alpha-As2Se3, vanadium-for-arsenic substitution, occupying 4e with 3 Se neighbours at an average 2.42 Å
functional: r2SCAN+rVV10
distance from the V atom to its nearest neighbour, Se (charge +1): 2.32 Å
displacement of the V atom from the lattice site (charge +1): 0.48 Å
distance from the V atom to its nearest neighbour, Se (charge 0): 2.37 Å
displacement of the V atom from the lattice site (charge 0): 0.15 Å
distance from the V atom to its nearest neighbour, Se (charge -1): 2.53 Å
displacement of the V atom from the lattice site (charge -1): 0.36 Å